Relaxed structures from a DFT study of Nb substituting for Rh at the Σ3 (112)[1-10] symmetric tilt grain boundary in CsCl-type RhAl

They can include metastable forms and reference structures, such as a clean host or a free molecule. Learned potentials proposed many of the starting structures, and made any amorphous part.

A periodic cell (Al96NbRh95), relaxed in r2SCAN with the first 24 atoms held:
192
Lattice="8.4246 5.159 0 -8.4246 5.159 0 0 0 29.5467" pbc="T T T"
Rh -2.107 2.631 0
Rh 2.106 2.631 0
Al -6.319 5.204 0
Al -2.106 5.204 0
Al 2.106 5.204 0
Al 6.318 5.204 0
Rh -2.106 7.79 0
Rh 2.106 7.79 0
Al 0 1.769 1.339
Al -4.212 6.928 1.339
Al 0 6.928 1.339
Al 4.212 6.928 1.339
Rh -4.213 4.329 1.374
Rh 0 4.329 1.374
Rh 4.213 4.329 1.374
Rh 0 9.488 1.374
Al 0 1.769 28.207
Rh -4.213 4.329 28.173
Rh 0 4.329 28.173
Rh 4.213 4.329 28.173
Al -4.212 6.928 28.207
Al 0 6.928 28.207
Al 4.212 6.928 28.207
Rh 0 9.488 28.173
Al -2.106 3.46 2.477
Al 2.107 3.461 2.479
Rh -6.318 6.054 2.507
Rh -2.105 6.055 2.507
Rh 2.107 6.054 2.507
Rh 6.32 6.054 2.507
Al -2.105 8.62 2.478
Al 2.107 8.62 2.478
Al 0.002 0.019 3.723
Al -4.211 5.178 3.723
Al 0.002 5.178 3.722
Al 4.214 5.178 3.723
Rh -4.211 2.592 3.772
Rh 0.001 2.592 3.771
Rh 4.213 2.592 3.771
Rh 0.002 7.752 3.771
Al -2.104 1.727 4.939
Al 2.108 1.729 4.939
Rh -6.316 4.313 4.95
Rh -2.104 4.312 4.947
Rh 2.109 4.313 4.949
Rh 6.321 4.313 4.947
Al -2.104 6.888 4.938
Al 2.11 6.887 4.939
Rh 0.004 0.862 6.17
Al -4.209 3.449 6.166
Al 0.004 3.449 6.166
Al 4.216 3.45 6.168
Rh -4.21 6.022 6.167
Rh 0.005 6.023 6.167
Rh 4.215 6.021 6.17
Al 0.003 8.609 6.168
Rh -2.102 2.581 7.376
Rh 2.111 2.584 7.378
Al -6.314 5.164 7.38
Al -2.101 5.159 7.365
Al 2.111 5.163 7.38
Al 6.323 5.162 7.377
Rh -2.102 7.743 7.373
Rh 2.111 7.743 7.378
Al 0.006 1.718 8.59
Rh -4.207 4.303 8.583
Rh 0.006 4.303 8.583
Rh 4.218 4.303 8.59
Al -4.21 6.877 8.587
Al 0.008 6.877 8.587
Al 4.217 6.876 8.59
Rh 0.005 9.462 8.59
Al -2.1 3.432 9.815
Al 2.111 3.44 9.819
Rh -6.312 6.014 9.808
Rh -2.1 6.004 9.781
Rh 2.113 6.015 9.808
Rh 6.325 6.014 9.804
Al -2.1 8.603 9.816
Al 2.115 8.599 9.819
Rh 0.009 2.575 10.985
Al -4.21 5.145 11.034
Al 0.011 5.145 11.034
Al 4.221 5.154 11.04
Rh -4.212 7.733 10.981
Rh 0.014 7.734 10.981
Rh 4.218 7.733 10.985
Al 0.006 10.313 11.04
Rh -6.311 4.274 12.249
Rh -2.099 4.251 12.244
Rh 2.113 4.275 12.248
Al -2.098 6.857 12.155
Al -2.098 1.697 12.281
Al 2.128 1.702 12.295
Rh 6.326 4.283 12.251
Al 2.101 6.861 12.295
Rh 0.024 0.857 13.396
Al -4.213 3.406 13.423
Al 0.017 3.405 13.422
Al 4.185 3.451 13.425
Rh -4.16 6.02 13.378
Rh -0.034 6.019 13.377
Rh 4.206 6.017 13.397
Al 0.041 8.608 13.427
Rh -2.097 2.466 14.773
Rh 2.087 2.561 14.773
Al -2.094 4.909 14.773
Al -6.259 5.15 14.773
Al 2.064 5.15 14.773
Al 6.33 5.07 14.773
Nb -2.101 7.506 14.773
Rh 2.145 7.721 14.773
Rh 0.024 0.857 16.15
Al -4.213 3.406 16.124
Al 0.017 3.405 16.124
Al 4.185 3.451 16.121
Rh 4.205 6.017 16.149
Al 0.041 8.608 16.12
Rh -4.16 6.02 16.169
Rh -0.034 6.019 16.17
Al -2.098 1.697 17.265
Al 2.127 1.702 17.251
Rh -6.311 4.275 17.297
Rh -2.099 4.251 17.302
Rh 2.113 4.275 17.298
Rh 6.326 4.283 17.296
Al 2.101 6.861 17.251
Al -2.098 6.857 17.392
Al -4.21 5.145 18.512
Al 0.011 5.145 18.512
Al 4.221 5.154 18.506
Al 0.006 10.313 18.506
Rh 0.009 2.575 18.562
Rh -4.212 7.733 18.566
Rh 0.014 7.734 18.566
Rh 4.218 7.734 18.562
Al -2.1 3.432 19.731
Al 2.11 3.44 19.728
Rh -6.313 6.015 19.739
Rh 2.113 6.015 19.738
Rh 6.325 6.014 19.742
Al -2.1 8.603 19.73
Al 2.114 8.599 19.727
Rh -2.1 6.005 19.766
Al 0.006 1.718 20.957
Rh -4.207 4.303 20.964
Rh 0.006 4.303 20.964
Rh 4.218 4.304 20.957
Al -4.21 6.877 20.959
Al 0.008 6.877 20.96
Al 4.217 6.877 20.957
Rh 0.005 9.462 20.957
Rh -2.102 2.581 22.17
Rh 2.111 2.584 22.169
Al -6.314 5.163 22.166
Al -2.101 5.159 22.182
Al 2.111 5.163 22.166
Al 6.323 5.161 22.169
Rh -2.102 7.743 22.174
Rh 2.111 7.743 22.169
Rh 0.004 0.862 23.377
Al -4.209 3.449 23.38
Al 0.004 3.449 23.38
Al 4.216 3.45 23.378
Rh -4.21 6.022 23.38
Rh 0.005 6.022 23.38
Rh 4.215 6.021 23.377
Al 0.003 8.609 23.378
Al -2.104 1.727 24.608
Al 2.108 1.728 24.608
Rh -6.316 4.312 24.597
Rh -2.104 4.312 24.6
Rh 2.109 4.312 24.597
Rh 6.321 4.313 24.599
Al -2.104 6.888 24.609
Al 2.11 6.887 24.608
Al 0.002 0.019 25.823
Rh -4.211 2.592 25.775
Rh 0.002 2.592 25.775
Rh 4.213 2.593 25.775
Al -4.211 5.178 25.824
Al 0.002 5.178 25.824
Al 4.215 5.178 25.823
Rh 0.002 7.752 25.775
Rh -6.318 6.054 27.039
Rh -2.105 6.054 27.039
Rh 2.107 6.054 27.039
Rh 6.319 6.054 27.04
Al -2.105 3.46 27.07
Al 2.107 3.461 27.068
Al -2.105 8.62 27.068
Al 2.107 8.62 27.068

A periodic cell (Al96NbRh95), relaxed in r2SCAN with the first 24 atoms held:
192
Lattice="8.4246 5.159 0 -8.4246 5.159 0 0 0 29.5467" pbc="T T T"
Rh -2.107 2.631 0
Rh 2.106 2.631 0
Al -6.319 5.204 0
Al -2.106 5.204 0
Al 2.106 5.204 0
Al 6.318 5.204 0
Rh -2.106 7.79 0
Rh 2.106 7.79 0
Al 0 1.769 1.339
Al -4.212 6.928 1.339
Al 0 6.928 1.339
Al 4.212 6.928 1.339
Rh -4.213 4.329 1.374
Rh 0 4.329 1.374
Rh 4.213 4.329 1.374
Rh 0 9.488 1.374
Al 0 1.769 28.207
Rh -4.213 4.329 28.173
Rh 0 4.329 28.173
Rh 4.213 4.329 28.173
Al -4.212 6.928 28.207
Al 0 6.928 28.207
Al 4.212 6.928 28.207
Rh 0 9.488 28.173
Al -2.105 3.457 2.478
Al 2.107 3.457 2.478
Rh -6.318 6.051 2.508
Rh -2.105 6.051 2.507
Rh 2.107 6.051 2.507
Rh 6.32 6.051 2.507
Al -2.105 8.616 2.478
Al 2.107 8.616 2.478
Al 0.002 0.013 3.723
Al -4.21 5.172 3.723
Al 0.003 5.171 3.723
Al 4.215 5.171 3.723
Rh -4.211 2.585 3.771
Rh 0.001 2.586 3.771
Rh 4.214 2.586 3.77
Rh 0.002 7.745 3.771
Al -2.103 1.719 4.939
Al 2.109 1.719 4.939
Rh -6.316 4.303 4.949
Rh -2.103 4.303 4.948
Rh 2.109 4.303 4.948
Rh 6.321 4.303 4.948
Al -2.104 6.878 4.939
Al 2.109 6.878 4.939
Rh 0.004 0.851 6.168
Al -4.208 3.435 6.162
Al 0.004 3.437 6.168
Al 4.216 3.437 6.166
Rh -4.208 6.01 6.168
Rh 0.004 6.01 6.168
Rh 4.216 6.008 6.168
Al 0.004 8.596 6.169
Rh -2.1 2.568 7.377
Rh 2.112 2.571 7.376
Al -6.314 5.148 7.377
Al -2.1 5.147 7.377
Al 2.111 5.148 7.378
Al 6.324 5.148 7.378
Rh -2.101 7.729 7.377
Rh 2.111 7.727 7.376
Al 0.006 1.698 8.588
Rh -4.206 4.278 8.575
Rh 0.006 4.285 8.588
Rh 4.219 4.283 8.587
Al -4.206 6.861 8.591
Al 0.007 6.857 8.588
Al 4.218 6.854 8.584
Rh 0.007 9.443 8.588
Al -2.095 3.419 9.827
Al 2.117 3.417 9.82
Rh -6.313 5.992 9.798
Rh -2.097 5.992 9.798
Rh 2.112 5.992 9.805
Rh 6.327 5.992 9.805
Al -2.103 8.577 9.82
Al 2.11 8.578 9.828
Rh 0.007 2.546 10.985
Al -4.204 5.116 10.979
Al -0.006 5.116 11.039
Al 4.22 5.118 11.025
Rh -4.205 7.701 11.004
Rh 0.009 7.705 10.985
Rh 4.22 7.701 10.976
Al 0.021 10.275 11.04
Rh 2.099 4.256 12.247
Rh 6.342 4.254 12.247
Al -2.092 1.682 12.28
Al 2.084 1.704 12.262
Rh -6.289 4.257 12.274
Rh -2.116 4.253 12.273
Al 2.109 6.843 12.281
Al -2.068 6.861 12.262
Rh 0 0.815 13.391
Al -4.203 3.234 13.403
Al 0.008 3.367 13.427
Al 4.219 3.416 13.408
Rh 4.222 5.933 13.386
Rh 0.018 5.975 13.39
Al 0.009 8.526 13.426
Nb -4.204 5.898 13.614
Rh -2.087 2.514 14.773
Rh 2.093 2.531 14.795
Al -1.927 5.08 14.847
Al 2.106 5.108 14.775
Al 6.339 5.107 14.774
Rh -2.077 7.688 14.792
Rh 2.108 7.673 14.773
Al -6.48 5.082 14.85
Al -4.205 3.44 16.065
Al 0.009 3.414 16.131
Al 4.219 3.403 16.101
Rh 4.221 6.012 16.146
Al 0.007 8.573 16.131
Rh -0.014 0.865 16.182
Rh -4.204 6 16.166
Rh 0.03 6.025 16.181
Al -2.121 1.726 17.268
Al 2.111 1.728 17.272
Rh -6.3 4.295 17.31
Rh -2.111 4.295 17.31
Rh 2.118 4.285 17.295
Rh 6.322 4.285 17.294
Al -2.096 6.887 17.272
Al 2.136 6.885 17.268
Al 0.002 0.004 18.519
Al -4.206 5.16 18.548
Al 0.011 5.163 18.518
Al 4.219 5.163 18.505
Rh -4.205 2.595 18.552
Rh 0 2.592 18.564
Rh 4.219 2.589 18.566
Rh 0.013 7.751 18.564
Al -2.101 3.45 19.737
Al 2.113 3.453 19.728
Rh -6.316 6.029 19.745
Rh -2.097 6.029 19.744
Rh 2.114 6.028 19.739
Rh 6.322 6.028 19.738
Al -2.101 8.613 19.728
Al 2.112 8.609 19.737
Al 0.003 1.73 20.961
Rh -4.207 4.314 20.968
Rh 0.006 4.316 20.961
Rh 4.217 4.32 20.961
Al -4.207 6.893 20.961
Al 0.007 6.889 20.961
Al 4.217 6.889 20.954
Rh 0.004 9.475 20.961
Rh -2.103 2.594 22.171
Rh 2.11 2.596 22.17
Al -6.317 5.175 22.171
Al -2.1 5.175 22.172
Al 2.111 5.174 22.169
Al 6.321 5.174 22.169
Rh -2.102 7.754 22.169
Rh 2.111 7.753 22.172
Rh 0.002 0.872 23.379
Al -4.209 3.458 23.384
Al 0.003 3.458 23.38
Al 4.215 3.459 23.38
Rh -4.209 6.031 23.379
Rh 0.004 6.031 23.379
Rh 4.216 6.032 23.379
Al 0.003 8.617 23.38
Al -2.104 1.735 24.609
Al 2.108 1.736 24.608
Rh -6.316 4.319 24.599
Rh -2.104 4.32 24.599
Rh 2.109 4.319 24.599
Rh 6.321 4.319 24.598
Al -2.104 6.894 24.607
Al 2.109 6.894 24.609
Al 0.001 0.024 25.824
Rh -4.211 2.597 25.777
Rh 0.001 2.598 25.776
Rh 4.214 2.597 25.776
Al -4.211 5.183 25.824
Al 0.002 5.182 25.824
Al 4.214 5.183 25.824
Rh 0.002 7.756 25.776
Rh -6.318 6.057 27.039
Rh -2.105 6.057 27.039
Rh 2.107 6.057 27.04
Rh 6.319 6.057 27.04
Al -2.105 3.464 27.069
Al 2.107 3.463 27.069
Al -2.106 8.623 27.068
Al 2.107 8.623 27.069

A periodic cell (Al96NbRh95), relaxed in r2SCAN with the first 24 atoms held:
192
Lattice="8.4246 5.159 0 -8.4246 5.159 0 0 0 29.5467" pbc="T T T"
Rh -2.107 2.631 0
Rh 2.106 2.631 0
Al -6.319 5.204 0
Al -2.106 5.204 0
Al 2.106 5.204 0
Al 6.318 5.204 0
Rh -2.106 7.79 0
Rh 2.106 7.79 0
Al 0 1.769 1.339
Al -4.212 6.928 1.339
Al 0 6.928 1.339
Al 4.212 6.928 1.339
Rh -4.213 4.329 1.374
Rh 0 4.329 1.374
Rh 4.213 4.329 1.374
Rh 0 9.488 1.374
Al 0 1.769 28.207
Rh -4.213 4.329 28.173
Rh 0 4.329 28.173
Rh 4.213 4.329 28.173
Al -4.212 6.928 28.207
Al 0 6.928 28.207
Al 4.212 6.928 28.207
Rh 0 9.488 28.173
Al -2.105 3.462 2.478
Al 2.107 3.462 2.477
Rh -6.317 6.055 2.506
Rh -2.105 6.056 2.506
Rh 2.107 6.055 2.506
Rh 6.32 6.055 2.506
Al -2.105 8.621 2.478
Al 2.107 8.62 2.477
Al 0.002 0.02 3.722
Al -4.21 5.179 3.722
Al 0.002 5.179 3.722
Al 4.215 5.179 3.722
Rh -4.211 2.594 3.769
Rh 0.003 2.594 3.769
Rh 4.213 2.593 3.77
Rh 0.002 7.752 3.769
Al -2.103 1.732 4.935
Al 2.109 1.73 4.939
Rh -6.315 4.314 4.945
Rh -2.103 4.317 4.944
Rh 2.11 4.314 4.946
Rh 6.322 4.314 4.946
Al -2.103 6.888 4.936
Al 2.11 6.888 4.939
Rh 0.004 0.865 6.164
Al 4.216 3.45 6.164
Al -4.209 3.453 6.166
Al 0.006 3.453 6.165
Rh -4.208 6.023 6.167
Rh 0.005 6.022 6.168
Rh 4.217 6.024 6.164
Al 0.005 8.608 6.163
Rh -2.1 2.596 7.361
Rh 2.11 2.583 7.373
Al -6.312 5.162 7.374
Al -2.101 5.165 7.38
Al 2.111 5.162 7.375
Al 6.324 5.17 7.376
Rh -2.1 7.74 7.37
Rh 2.113 7.743 7.373
Al 0 1.721 8.584
Rh -4.206 4.303 8.588
Rh 0.007 4.302 8.589
Rh 4.214 4.298 8.573
Al -4.203 6.877 8.596
Al 0.005 6.876 8.596
Al 4.225 6.879 8.584
Rh 0.012 9.457 8.572
Al -2.099 3.438 9.815
Al 2.119 3.43 9.823
Rh -6.307 6.009 9.793
Rh -2.099 6.008 9.809
Rh 2.11 6.008 9.793
Rh 6.325 6.032 9.778
Al -2.098 8.594 9.783
Al 2.108 8.588 9.822
Rh -4.218 2.582 10.99
Rh 0.02 2.58 10.99
Al -8.359 5.164 10.987
Al -4.213 5.153 11.042
Al 0.015 5.151 11.042
Al 4.164 5.166 10.993
Rh -4.212 7.725 10.997
Rh 0.018 7.722 10.995
Al 2.116 1.695 12.293
Al -2.102 1.801 12.267
Rh -6.306 4.263 12.264
Rh -2.098 4.285 12.257
Rh 2.108 4.261 12.265
Nb 6.329 4.335 12.318
Al -2.097 6.835 12.311
Al 2.111 6.854 12.292
Rh 0.016 0.83 13.39
Al -4.213 3.379 13.439
Al 0.013 3.375 13.439
Rh -4.213 5.963 13.416
Rh 0.018 5.961 13.417
Rh 4.206 5.993 13.395
Al 4.16 3.342 13.496
Al 0.069 8.496 13.495
Rh -2.1 2.529 14.779
Rh 2.116 2.526 14.81
Al -6.31 5.115 14.781
Al -2.096 5.099 14.784
Al 2.116 5.114 14.783
Rh -2.098 7.647 14.834
Rh 2.113 7.685 14.811
Al 6.324 5.097 14.897
Al -4.205 3.385 16.122
Al 0.007 3.385 16.121
Al -0.001 8.538 16.149
Rh 0.012 0.824 16.153
Al 4.228 3.38 16.15
Rh -4.198 5.979 16.171
Rh 0.003 5.979 16.171
Rh 4.216 5.982 16.156
Al -2.099 1.695 17.269
Al 2.116 1.694 17.273
Rh -6.312 4.262 17.303
Rh -2.099 4.252 17.301
Rh 2.114 4.262 17.303
Rh 6.325 4.265 17.329
Al -2.099 6.845 17.288
Al 2.11 6.853 17.274
Al -4.206 5.137 18.517
Al 0.007 5.137 18.517
Al 4.215 5.145 18.518
Al 0.01 10.304 18.517
Rh 0.007 2.567 18.562
Rh -4.205 7.724 18.573
Rh 0.006 7.724 18.573
Rh 4.218 7.726 18.563
Al -2.1 3.429 19.733
Al 2.11 3.432 19.733
Rh -6.313 6.007 19.743
Rh -2.101 6.003 19.746
Rh 2.112 6.007 19.744
Rh 6.324 6.008 19.749
Al -2.1 8.588 19.747
Al 2.113 8.591 19.733
Al 0.004 1.712 20.96
Rh -4.207 4.298 20.964
Rh 0.005 4.298 20.964
Rh 4.216 4.298 20.965
Al -4.208 6.869 20.965
Al 0.005 6.869 20.965
Al 4.218 6.871 20.961
Rh 0.006 9.457 20.965
Rh -2.102 2.58 22.174
Rh 2.11 2.578 22.172
Al -6.314 5.158 22.172
Al -2.102 5.157 22.174
Al 2.11 5.158 22.172
Al 6.322 5.159 22.173
Rh -2.102 7.737 22.176
Rh 2.11 7.737 22.172
Rh 0.004 0.859 23.381
Al -4.209 3.446 23.381
Al 0.003 3.446 23.381
Al 4.215 3.446 23.382
Rh -4.209 6.019 23.382
Rh 0.004 6.019 23.382
Rh 4.215 6.018 23.381
Al 0.004 8.605 23.382
Al -2.104 1.726 24.61
Al 2.108 1.725 24.609
Rh -6.316 4.309 24.6
Rh -2.104 4.31 24.601
Rh 2.108 4.309 24.6
Rh 6.321 4.31 24.601
Al -2.104 6.885 24.611
Al 2.109 6.885 24.609
Al 0.002 0.017 25.825
Rh -4.211 2.591 25.777
Rh 0.001 2.591 25.777
Rh 4.213 2.591 25.777
Al -4.211 5.176 25.825
Al 0.002 5.176 25.825
Al 4.214 5.176 25.825
Rh 0.002 7.75 25.777
Rh -6.318 6.054 27.04
Rh -2.105 6.054 27.041
Rh 2.107 6.053 27.04
Rh 6.319 6.054 27.041
Al -2.106 3.46 27.07
Al 2.107 3.46 27.07
Al -2.105 8.62 27.07
Al 2.107 8.619 27.07

A periodic cell (Al96NbRh95, net moment 1.9 μB), relaxed in r2SCAN with the first 24 atoms held:
192
Lattice="8.4246 5.159 0 -8.4246 5.159 0 0 0 29.5467" pbc="T T T"
Rh -2.107 2.631 0
Rh 2.106 2.631 0
Al -6.319 5.204 0
Al -2.106 5.204 0
Al 2.106 5.204 0
Al 6.318 5.204 0
Rh -2.106 7.79 0
Rh 2.106 7.79 0
Al 0 1.769 1.339
Al -4.212 6.928 1.339
Al 0 6.928 1.339
Al 4.212 6.928 1.339
Rh -4.213 4.329 1.374
Rh 0 4.329 1.374
Rh 4.213 4.329 1.374
Rh 0 9.488 1.374
Al 0 1.769 28.207
Rh -4.213 4.329 28.173
Rh 0 4.329 28.173
Rh 4.213 4.329 28.173
Al -4.212 6.928 28.207
Al 0 6.928 28.207
Al 4.212 6.928 28.207
Rh 0 9.488 28.173
Al -2.105 3.457 2.478
Al 2.107 3.457 2.478
Rh -6.318 6.051 2.508
Rh -2.105 6.051 2.508
Rh 2.107 6.051 2.507
Rh 6.32 6.051 2.507
Al -2.105 8.616 2.478
Al 2.107 8.616 2.478
Al 0.002 0.013 3.723
Al -4.21 5.172 3.724
Al 0.003 5.172 3.723
Al 4.215 5.171 3.723
Rh -4.211 2.586 3.771
Rh 0.001 2.586 3.771
Rh 4.214 2.586 3.771
Rh 0.002 7.745 3.772
Al -2.103 1.719 4.939
Al 2.109 1.72 4.94
Rh -6.316 4.304 4.949
Rh -2.103 4.304 4.949
Rh 2.109 4.303 4.949
Rh 6.321 4.303 4.949
Al -2.104 6.879 4.94
Al 2.109 6.878 4.939
Rh 0.004 0.852 6.168
Al -4.208 3.436 6.162
Al 0.004 3.438 6.168
Al 4.216 3.437 6.167
Rh -4.208 6.011 6.169
Rh 0.004 6.011 6.168
Rh 4.216 6.009 6.168
Al 0.003 8.597 6.169
Rh -2.1 2.568 7.377
Rh 2.112 2.571 7.378
Al -6.314 5.149 7.377
Al -2.1 5.149 7.377
Al 2.11 5.149 7.378
Al 6.325 5.149 7.378
Rh -2.102 7.729 7.378
Rh 2.111 7.728 7.377
Al 0.006 1.699 8.587
Rh -4.206 4.281 8.576
Rh 0.006 4.286 8.588
Rh 4.219 4.284 8.588
Al -4.206 6.863 8.595
Al 0.006 6.858 8.587
Al 4.219 6.855 8.583
Rh 0.007 9.444 8.588
Al -2.096 3.421 9.825
Al 2.118 3.419 9.821
Rh -6.313 5.994 9.8
Rh -2.098 5.994 9.801
Rh 2.112 5.993 9.805
Rh 6.327 5.993 9.805
Al -2.104 8.578 9.821
Al 2.111 8.58 9.825
Rh 0.005 2.55 10.983
Al -4.204 5.112 10.984
Al -0.003 5.12 11.039
Al 4.22 5.118 11.025
Rh -4.205 7.7 11.014
Rh 0.011 7.71 10.983
Rh 4.22 7.701 10.973
Al 0.018 10.279 11.039
Rh 2.1 4.259 12.249
Rh 6.341 4.258 12.249
Al -2.092 1.686 12.278
Al 2.071 1.709 12.261
Rh -6.295 4.259 12.27
Rh -2.111 4.257 12.269
Al 2.11 6.847 12.279
Al -2.054 6.867 12.261
Rh -0.004 0.821 13.392
Al -4.203 3.242 13.397
Al 0.006 3.373 13.428
Al 4.22 3.441 13.416
Rh 4.222 5.945 13.385
Rh 0.022 5.98 13.391
Al 0.011 8.532 13.428
Nb -4.203 5.917 13.592
Rh -2.09 2.52 14.773
Rh 2.094 2.536 14.792
Al -6.473 5.089 14.844
Al -1.931 5.087 14.842
Al 2.108 5.114 14.777
Al 6.337 5.113 14.777
Rh -2.077 7.693 14.791
Rh 2.112 7.68 14.773
Al -4.204 3.445 16.066
Al 0.01 3.418 16.13
Al 4.22 3.404 16.106
Rh 4.221 6.015 16.145
Al 0.008 8.577 16.13
Rh -0.014 0.87 16.179
Rh -4.204 6.006 16.169
Rh 0.031 6.029 16.179
Al -2.12 1.729 17.268
Al 2.112 1.731 17.27
Rh -6.303 4.297 17.307
Rh -2.107 4.297 17.307
Rh 2.118 4.29 17.296
Rh 6.323 4.289 17.295
Al -2.096 6.89 17.27
Al 2.136 6.888 17.268
Al 0.002 0.007 18.518
Al -4.206 5.164 18.542
Al 0.011 5.166 18.517
Al 4.219 5.167 18.505
Rh -4.205 2.599 18.551
Rh 0.002 2.595 18.562
Rh 4.219 2.593 18.567
Rh 0.012 7.754 18.563
Al -2.1 3.453 19.735
Al 2.113 3.456 19.729
Rh -6.315 6.032 19.743
Rh -2.097 6.032 19.743
Rh 2.115 6.031 19.739
Rh 6.322 6.031 19.738
Al -2.101 8.615 19.729
Al 2.112 8.612 19.736
Al 0.003 1.732 20.96
Rh -4.207 4.318 20.966
Rh 0.006 4.318 20.96
Rh 4.217 4.323 20.961
Al -4.207 6.896 20.961
Al 0.007 6.891 20.96
Al 4.218 6.893 20.953
Rh 0.005 9.477 20.96
Rh -2.102 2.596 22.171
Rh 2.11 2.598 22.169
Al -6.316 5.177 22.17
Al -2.1 5.177 22.171
Al 2.112 5.176 22.169
Al 6.322 5.176 22.169
Rh -2.102 7.756 22.169
Rh 2.112 7.755 22.171
Rh 0.002 0.874 23.378
Al -4.209 3.46 23.383
Al 0.004 3.46 23.38
Al 4.216 3.461 23.379
Rh -4.209 6.033 23.378
Rh 0.004 6.032 23.378
Rh 4.216 6.034 23.378
Al 0.003 8.619 23.379
Al -2.104 1.737 24.609
Al 2.108 1.737 24.607
Rh -6.316 4.321 24.598
Rh -2.104 4.321 24.599
Rh 2.109 4.321 24.598
Rh 6.321 4.321 24.598
Al -2.104 6.896 24.607
Al 2.109 6.895 24.609
Al 0.001 0.024 25.824
Rh -4.211 2.598 25.776
Rh 0.001 2.598 25.775
Rh 4.214 2.598 25.775
Al -4.211 5.183 25.824
Al 0.002 5.183 25.824
Al 4.214 5.183 25.824
Rh 0.002 7.757 25.775
Rh -6.318 6.057 27.039
Rh -2.105 6.058 27.039
Rh 2.107 6.057 27.04
Rh 6.32 6.057 27.039
Al -2.105 3.464 27.069
Al 2.107 3.464 27.069
Al -2.106 8.623 27.068
Al 2.107 8.623 27.069
